Simulation summary

formula, space group, system, method, remark, result
bare anatase TiO2(101), -, "surface O atom (bonded to 2 Ti, and to Si of the adsorbate; 0.2 Å above the adsorbate-free surface's top heavy atom) beside reacted SiHCl3 (split into Cl2HSi (on O and Ti) and Cl (on Ti)), coverage 0.86 per nm²", r2SCAN ΔSCF on r2SCAN+rVV10 geometries, "its lab check passed, but had no case like this; other products may be lower", "core-level O 1s binding energy (from the vacuum level of the adsorbate-free surface, calibrated to one measured line) 536.86 eV; core-level O 1s binding-energy shift (relative to the substrate's own line) 1.28 eV; initial-state part of the O 1s shift (relative to the substrate's own line) 0.31 eV; final-state (screening) part of the O 1s shift (relative to the substrate's own line) 0.97 eV"
zincblende GeSi, -, "substitutional silver on the germanium site (AgGe), ordered model, q = -1, n_def = 1×10²⁰ cm⁻³, without phonon-carrier scattering", r2SCAN + T-matrix and Boltzmann transport, "this method missed its lab check on dopants that give free carriers; rough, as its electronic state depends on the k-points; the real, disordered material conducts heat much less well; sensitive to a small gap between the defect's levels", mean phonon-defect scattering rate (0.5 THz) 0.15 ns⁻¹; mean phonon-defect scattering rate (1 THz) 3.5 ns⁻¹; mean phonon-defect scattering rate (1.5 THz) 49 ns⁻¹; mean phonon-defect scattering rate (2 THz) 240 ns⁻¹; mean phonon-defect scattering rate (3 THz) 110 ns⁻¹; mean phonon-defect scattering rate (4 THz) 78 ns⁻¹
a-In–Ga–Zn–O with cation ratio In:Ga:Zn = 5:1:6, -, "Zn atom (bonded to 4 O; 2.45 Å from the defect) at an O vacancy holding two H (charge 0; as two H on metals; the missing O was bonded to 1 In and 2 Zn; nearest metals Zn at 1.9 Å, In at 2.1 Å, Zn at 2.1 Å, Zn at 2.8 Å and Zn at 3.0 Å)", DFT-r2SCAN, such values missed their lab check; a learned potential made the glass; includes a lasting rearrangement of the glass, quadrupole coupling C_Q of ⁶⁷Zn 25.0 MHz; field-gradient asymmetry η 0.19
amorphous In-Ga-Zn oxide (In:Ga:Zn = 1:1:4), -, "In atom (bonded to 5 O; to 6 O without the defect; 3.95 Å from the defect) at interstitial H (charge -1; as H on metal; nearest metals Zn at 1.9 Å, In at 1.9 Å, Zn at 2.2 Å, Zn at 2.5 Å and Zn at 3.2 Å)", DFT-r2SCAN, "such values missed their lab check, which had only other elements; a learned potential made the glass; usually not the lowest form at this charge; includes a lasting rearrangement of the glass", quadrupole coupling C_Q of ¹¹⁵In 174 MHz; field-gradient asymmetry η 0.55
a free-standing (-201) film of 6 cation layers cut from θ (C2/m) Al2O3, -, "indexed on a 11.8 × 2.9 × 5.6 Å cell, 2×1 cell, with 4 H2O taken up on each face per 41 Å² cell", r2SCAN+rVV10, not checked against measurements, "mean bond length in cation layer 1 (counted from the surface, mean of both faces) 1.844 Å; mean bond length in cation layer 2 (counted from the surface, mean of both faces) 1.847 Å; mean bond length in cation layer 3 (counted from the surface, mean of both faces) 1.851 Å"
MgZn3Se4, P-43m, "substitutional gadolinium on the zinc site (GdZn), ordered alloy", DFT-r2SCAN, -, Bader charge of the Gd atom (defect charge +1) 1.85 e
AlN(10-10) fully covered with Al–OH and N–H groups (one adsorbate per top-layer Al or N), -, "band of the O-H stretch of weakly hydrogen-bonded OH bonded to Al (one mode per cell) at the reacting site after the step O-H* + HfCl4 → O-HfCl3* + HCl, cell area 0.9 nm²", HSE06-D3(BJ), the product may have lower forms, mean length of the stretching bonds 0.957 Å
rhodium silicide, Pnma, "bromine trapped by the silicon vacancy, 6 Rh and 4 Si around Br, counting Si vacancy formation relative to pure Si, Br supplied by HBr with loss of H2", PBEsol on rescaled r2SCAN geometries, not checked against measurements, solution energy (without zero-point energy) 3.90 eV; solution energy (with zero-point energy from r2SCAN) 3.91 eV
"Pca2₁ HfO2 with 6.25% Ho on cation sites, compensated by vacancies on 1.56% of O sites", -, "fully relaxed at zero stress, one Hf30Ho2O63 special quasirandom structure, uniform switching path that exchanges the polar and spacer layers", r2SCAN+rVV10, another path to the same state is lower; 4f levels left out, volume per cation site (at the transition state) 35.58 Å³; calculated band gap (at the transition state) 3.98 eV
bare (0001)-oriented β-Si3N4 surface, -, "C atom (in C5H5Mg; bonded to H and 2 C, and to N of the surface) of reacted MgCp2 (split into C5H5Mg (on N and Si) and C5H5 (on Si)), areal coverage of 0.67 per square nanometer", HSE06 ΔSCF on r2SCAN+rVV10 geometries, "its lab check passed, but had no case like this; the surface is metastable, as it has a lower form; other products may be lower", "core-level C 1s binding energy (from the vacuum level of the adsorbate-free surface, calibrated to one measured line) 291.66 eV"
α-cristobalite SiO2(101) slab bearing 4.9 single silanols (≡Si-OH) per square nanometer of surface, -, "band of the bend of OH bonded to La and Si (mixed with the Si-O stretch of OH bonded to La and Si; the 3rd highest in wavenumber of 3 such; one mode per cell) at the reacting site before the step La-O-H* + Hf(NMe2)4 → La-O-Hf(NMe2)3* + HNMe2 (earlier: LaCp3 binds at O-H and loses Cp as CpH, then H2O replaces the grafted group's Cp with OH, releasing CpH (twice)), cell area 1.6 nm²", r2SCAN+rVV10, "other bonds also changed, which the equation doesn't show", share of the named motion in the band 61 %
one P atom on free-standing monolayer h-BN with a single B vacancy whose 3 rim atoms are replaced by O, -, -, HSE06-D3(BJ) on r2SCAN+rVV10 geometries, barely checked against measurements, "binding energy (at its deepest site, against the free atom, positive if bound) 0.17 eV; energy relative to an adatom on the pristine sheet (at its deepest site) 0.00 eV"
a-In–Ga–Zn–O with cation ratio In:Ga:Zn = 1:3:2, -, "In atom (bonded to 5 O and 1 H; to 5 O without the defect; 2.10 Å from the defect) at interstitial H (charge -1; as H on metal; nearest metals Ga at 1.8 Å, In at 2.1 Å, Ga at 2.5 Å, Zn at 2.6 Å and Ga at 2.6 Å)", LAK on r2SCAN geometries, "such values missed their lab check, which had only other elements; a learned potential made the glass; usually not the lowest form at this charge", quadrupole coupling C_Q of ¹¹⁵In 279 MHz
baddeleyite-type hafnium oxide, -, "defect pair of substitutional lanthanum on the hafnium site and substitutional fluorine on the oxygen site (LaHf–FO), charge +1, spin 1/2, on the O site with 3 Hf at a mean 2.08 Å, about C1 symmetry, nucleus: O with 1 O at 2.09 Å and 4 Hf at 2.21 to 2.46 Å, 2.09 Å from the atom with the most spin", r2SCAN on HSE06 geometries, in a test radical the isotropic part was over 25% off the all-electron value, isotropic ¹⁷O hyperfine coupling a -91.8 MHz; axial ¹⁷O hyperfine coupling b (A∥ = a + 2b) -69.2 MHz
gaseous RuH(N(SiH3)2)(acac)2(CO), -, acac: acetylacetonate, ωB97X-D3(BJ), "a species has a lower, rearranged form", dipole moment 5.85 D
cassiterite (tin dioxide), -, "magnesium interstitial (Mg(i)), charge state +2", PBEsol (partly with r2SCAN force constants) + T-matrix, not checked against measurements; the defect's scattering is probably a little low; a charged defect's resonance can depend on the cell's size, "lowest resonant phonon-scattering frequency (sharp or broad, from the scattering phase shifts) 2.8 THz"
CaF2(111), -, "reaction Ca* + 2 F* + HI(g) → Ca vacancy + CaFI(g) + HF(g) at a top Ca atom (originally bonded to 7 F), 1.52 nm² cell", ωB97M-V//r2SCAN+rVV10, r2SCAN+rVV10 missed its lab check on which materials etch, overall reaction energy per atom removed 6.22 eV
GaN(10-10) (clean surface), -, "etch step *NH2 + *NH → *N + NH3(g) (NH3 forming from NH2 and a neighbouring NH; once the site has reacted with 3 HBr), 0.99 nm² surface cell", RPBE//r2SCAN+rVV10, not checked against measurements; other bonds change too; the initial surface may have a lower form, "reaction energy (to the separated products, at the best site found) 2.70 eV"
reaction Co(acac)3(g) + 4 SiH3Cl(g) → CoSi2(s) + 3 CH3CCH(g) + 2 SiCl2(g) + 6 CO(g) + 21/2 H2(g), -, acac: acetylacetonate, ωB97M-V with measured sublimation enthalpies and rev-vdW-DF2's formation energy of the solid, this method missed its lab check, reaction enthalpy at 298 K 12.19 eV
molybdenum, Im-3m, "periodically ordered alloy containing 1 Fe_Mo per 16 Mo lattice sites, Mo15Fe cell in Pm-3m, no net charge, uniaxial-stress tension in [100], other stress components zero", DFT-r2SCAN, -, "transverse strain (along [010], at 12.5% tensile strain) -3.4 %; transverse strain (along [010], at 13.8% tensile strain) -3.9 %; transverse strain (along [010], at 15% tensile strain) -4.5 %"
pre-reactive complex in the gas-phase insertion reaction of Ti(CH3)Cl3 with SiCl2 to give Ti(SiCl3)(CH3)Cl2, -, total electron spin 0, ωB97X-D3(BJ), -, entropy at 298 K and 1 bar relative to the separated reactants -177.0 J/(mol K); Ti-Cl distance (shorter additional bond between the two reactants) 2.59 Å; Ti-Cl Mayer bond order (shorter additional bond between the two reactants) 0.44; Ti-Cl distance (longer additional bond between the two reactants) 2.60 Å; Ti-Cl Mayer bond order (longer additional bond between the two reactants) 0.44; total Hirshfeld charge on the first reactant's atoms -0.07 e
amorphous In-Zn mixed oxide with a molar In-to-Zn ratio of 2:1, -, "O atom (bonded to 2 In and 1 Zn; 3.46 Å from the defect) at an O vacancy (charge +2; the missing O was bonded to 4 In; nearest metals In at 2.4 Å, In at 2.5 Å, In at 2.5 Å, In at 2.7 Å and Zn at 3.5 Å)", LAK on r2SCAN geometries, such values missed their lab check; a learned potential made the glass, quadrupole coupling C_Q of ¹⁷O 4.87 MHz
amorphous-phase Si4O5N2, -, "reaction Si-N + H2 → Si-H + H-N of one molecule with one Si-N bond, one representative 1.73 Å bond, attacked Si coordinated by 2 O and 2 N, leaving N by 3 Si at 131° and 131° to that bond", rev-vdW-DF2 on r2SCAN+rVV10 geometries, "barely checked against measurements; a learned potential made the glass; probably about 0.2 eV too low, to judge by coupled cluster on molecules; the attacked bond doesn't fully break; a higher saddle may lie on the way", transition-state energy (relative to the free gas and the empty glass) 2.61 eV; activation barrier (from the molecule's lowest state beside the bond) 2.71 eV
"acidic Ta–O hydrolysis (cluster: TaO(OH)2-OTaO(OH)2, model for: Ta2O5, etchant: aq. H3O⁺)", -, "1 M etchant, +2 explicit H2O, hydrolytic cleavage", ωB97M-V/SMD//B3LYP-D4, "this method missed its lab check; rough, as its top isn't a saddle; the metal has fewer neighbors than in many solids, so may react far more easily than its film; the metal may hold too few waters; ωB97M-V's barriers on metals are below measured ones; forms with a further bridge, which can be much lower, were left out", gas-phase electronic part of the Gibbs energy barrier at 25 °C 127.4 kJ/mol; continuum solvation part of the Gibbs energy barrier at 25 °C -69.6 kJ/mol; zero-point part of the Gibbs energy barrier at 25 °C -1.3 kJ/mol; thermal enthalpy part of the Gibbs energy barrier at 25 °C -1.0 kJ/mol; entropic (-TΔS) part of the Gibbs energy barrier at 25 °C 0.2 kJ/mol